{"compound": "(001) ZrF4 surface", "space_group": "P2_1/c", "system": "outermost layer F, subsurface F and Zr, from the bulk band edges", "method": "r2SCAN meta-GGA", "electron affinity [eV]": 5.27}
{"compound": "bixbyite Y2O3", "system": "Va_O-Si_Y complex", "method": "r2SCAN meta-GGA", "remark": "some electrons of Si_Y(-2) may be the host's own", "Eb (energy cost of separating the pair) for Si_Y′′ + Va_O′ → (Si_Y-Va_O)′′′ [eV]": 1.57}
{"compound": "CaIrIn2Ga2", "space_group": "Pmma", "system": "(101) surface, ending in Ga over Ca and, on the other side, ending in Ca over Ga", "method": "r2SCAN meta-GGA", "surface energy averaged over both terminations [J/m²]": 1.08, "mean direction-averaged surface stress (tensile positive) [N/m]": 0.7}
{"compound": "KMgP", "space_group": "P4/nmm", "system": "(101) surface, ending in K over Mg, from the bulk band edges", "method": "HSE06 hybrid DFT", "E_vac − E_VBM [eV]": 3.04}
{"compound": "GaSb", "system": "Va_Ga-Zn_Ga complex", "method": "HSE06 hybrid DFT", "remark": "the host may rearrange around Zn_Ga–v_Ga(0)", "Eb (energy cost of separating the pair) for EF at the VBM [eV]": 0.33, "Eb (energy cost of separating the pair) for neutral defects [eV]": 0.33}
{"compound": "(0001) Y8SiAs4S3 surface", "space_group": "R-3m", "system": "outermost layer a half layer of Y, subsurface 4 As", "method": "r2SCAN meta-GGA", "electron work function [eV]": 2.15}
{"compound": "(20-1) Cu2Al2Se3S surface", "space_group": "C2", "system": "outermost layer Cu, subsurface S, from the bulk band edges", "method": "r2SCAN meta-GGA", "E_vac − E_VBM [eV]": 5.27}
{"compound": "C12H6Li2O4", "space_group": "P21/c", "system": "(102) surface, ending in 2 H over O", "method": "r²SCAN+rVV10", "calculated E_gap at the surface [eV]": 2.64}
{"compound": "Ag3AuSe2", "space_group": "I4_132", "system": "Se_i defect, growth conditions giving the lowest defect formation energy", "method": "r²SCAN with HSE06 band edges", "remark": "further charges may be stable", "midgap formation energy [eV]": 1.10}
{"compound": "(100) CeAu4Cd2 surface", "space_group": "I4/mmm", "system": "outermost layer a half layer of CeCd2, subsurface 2 Au", "method": "r2SCAN meta-GGA", "sphere-integrated magnetisation of the outermost cerium atoms [Bohr magnetons]": 1.14}
{"compound": "ZnC2S2O6F6", "space_group": "R-3", "method": "r²SCAN+rVV10", "layer thickness z_max − z_min from atomic coordinates [Å]": 7.77, "single-layer strain on separation from the parent crystal [%]": 0.0, "interlayer distance in the bulk crystal [Å]": 10.22, "closest interlayer contact distance [Å]": 2.93}
{"compound": "(010) La2GaN3 surface", "space_group": "C2/c", "system": "outermost layer 2 La, subsurface 2 N", "method": "r2SCAN meta-GGA", "shift of the outer La atoms toward the vacuum, relative to the slab midplane [Å]": -0.11}
{"compound": "Mg2Ti3O8", "space_group": "P6_3mc", "system": "F_O defect, Wyckoff 6c, x = 0.16, y = 0.84, z = 0.27", "method": "HSE06 hybrid DFT", "remark": "further charges may be stable", "donor level (0/+) above Ev [eV]": 3.79, "donor level (0/+) below Ec [eV]": 0.61}
{"compound": "(010) Ca2AlSbO6 surface", "space_group": "P2_1/c", "system": "outermost layer 2 O, subsurface Ca, from the bulk band edges", "method": "r2SCAN meta-GGA", "electron affinity [eV]": 3.05}
{"compound": "ScGa3N4", "space_group": "Cm", "system": "Va_Ga defect, 2a (0.5, 0, 0.49), allowed μi giving the lowest defect ΔHf", "method": "r²SCAN with HSE06 band edges", "remark": "further charges may be stable", "midgap formation energy [eV]": 6.92}
{"compound": "(10-1) Sr2NbN3 surface", "space_group": "C2/c", "system": "outermost layer SrNb, subsurface N, from the bulk band edges", "method": "HSE06 hybrid DFT", "electron affinity [eV]": -0.08}